- In-Zn-O in the amorphous phase (In:Zn at. ratio 1:1), O atom (bonded to 4 In at 2.16 to 2.35 Å), quenched sample no. 4, free of defects: r²SCAN (remark: such values missed their lab check; a learned potential made the glass) quadrupole coupling C_Q of ¹⁷O 1.82 MHz, field-gradient asymmetry η 0.48
- gaseous MoF4, name: molybdenum tetrafluoride: B2GP-PLYP-D3(BJ)//ωB97X-D3(BJ) (remark: not checked against measurements) vertical ionization energy 9.91 eV, adiabatic ionization energy 9.46 eV, vertical electron affinity 0.32 eV, adiabatic electron affinity 2.40 eV, anion vertical detachment energy 3.75 eV
- HNEt2 adsorbed on hydroxylated α-Al2O3(0001), with 15.3 bridging OH per nm², associative (non-dissociative) adsorption at 0.73 nm⁻²: r2SCAN+rVV10 shortest hydrogen bond (O-H···N, from the surface's H to the acceptor) 1.96 Å, largest change in C-H bond length on adsorption -0.012 Å, largest change in C-N bond length on adsorption 0.010 Å
- amorphous TiO2 with 4.1 OH per nm², reaction O-H* + Hf(NMe2)4 → O-Hf(NMe2)3* + HNMe2 (Hf(NMe2)4 = tetrakis(dimethylamido)hafnium) at a full inhibitor layer of butylphosphonic acid (bound by BuPO3H2 + OH* → PC4H10O3* + H2O; 3.4 per nm²), 1.46 nm² cell, gas at 10 Pa: transition-state theory on optB88-vdW//r2SCAN+rVV10 (remark: not checked against measurements; from a constrained structure, not a true saddle; one patch of a glass that a learned potential made; the final products' energy is unknown; with estimated vibrations) log10 of the net rate per site in s⁻¹, ignoring competing reactions (150 °C) -66.5, log10 of the net rate per site in s⁻¹, ignoring competing reactions (250 °C) -54.9, log10 of the net rate per site in s⁻¹, ignoring competing reactions (350 °C) -47.0
- Ru [P6_3/mmc, no. 194], Ru divacancy: r2SCAN + transition-state theory with r2SCAN vibrations (remark: this method missed its lab check on diffusion in compounds, but not in pure metals) log10 of the defect's own diffusion coefficient in cm²/s at 300 °C (along c) -13.5
- lutetium-doped ZrO2 in the polar Pca2_1 phase, Lu on 6.25% of cation sites with compensating V_O on 1.56% of O sites, cell and ions relaxed to zero stress, single Zr30Lu2O63 SQS cell: r2SCAN+rVV10 mean Bader charge of Lu 2.21 e, mean Bader charge of Zr 2.69 e, mean Bader charge of O -1.35 e
- NbAl3 intermetallic [I4/mmm, no. 139], migration of the hydrogen interstitial, tunnelling ignored, direction of most rapid transport, along the (001) planes, exposed to 1 bar of H2 gas, dilute limit assumed, formation of compounds disregarded: r2SCAN + harmonic transition-state theory (remark: not checked against measurements) log10 of the permeability in atoms/(m s) (100 °C) 5.4, log10 of the permeability in atoms/(m s) (400 °C) 11.6, log10 of the permeability in atoms/(m s) (800 °C) 14.5
- reaction AlH3(N(CH3)3)* → AlH2(N(CH3)3)* + H* on Mo(110) precovered with 5.3 Br per nm², slab cell with a surface area of 1.12 nm²: harmonic transition-state theory on r2SCAN+rVV10//rev-vdW-DF2 (remark: the same calculation in rev-vdW-DF2 missed its lab check on clean surfaces' barriers; the layer rearranges into a higher form than its reference, and a lower one may exist; it may split as it lands; may be too fast, as any rise to the separated fragments isn't counted) log10 of the forward rate constant in s⁻¹ (200 °C) 11.3, log10 of the forward rate constant in s⁻¹ (300 °C) 11.6, log10 of the forward rate constant in s⁻¹ (400 °C) 11.8
- gaseous S(NMe2)2: PBE0-D3(BJ) dipole moment 2.26 D, HOMO energy -6.25 eV, calculated HOMO-LUMO gap 5.97 eV, zero-point energy 436.0 kJ/mol, standard entropy at 298 K 389 J/(mol K), harmonic wavenumber of the strongest infrared band 3058 cm-1
- baddeleyite-type HfO2, hydrogen interstitial defect paired with a substitutional zirconium impurity at the hafnium site, total magnetic moment 0 μB for q = +1 and 1 μB for q = 0: DD-r2SCAN (remark: one charge is never the lowest (negative U)) transition level above valence band (+1/0) 5.62 eV, transition level below conduction band (+1/0) 0.96 eV
- CHNC(CH3)NC* dissociation into CH3C(N)NC* and CH* on Ir(111): RPBE//rev-vdW-DF2 (remark: not checked against measurements) reaction energy (each species adsorbed separately) 0.17 eV
- amorphous In-Ga-Zn oxide (In:Ga:Zn = 1:3:2), O atom (bonded to 1 In and 2 Ga; 3.35 Å from the defect) at an O vacancy holding one H (charge -1; as H on metal; the missing O was bonded to 2 In and 1 Ga; nearest metals In at 1.4 Å, In at 1.8 Å, Ga at 2.3 Å, Zn at 3.4 Å and Zn at 3.4 Å): r²SCAN (remark: such values missed their lab check; a learned potential made the glass; metals trap two of the electrons, and in HSE06 such forms are almost never as stable as charge +1) quadrupole coupling C_Q of ¹⁷O 5.38 MHz, field-gradient asymmetry η 0.41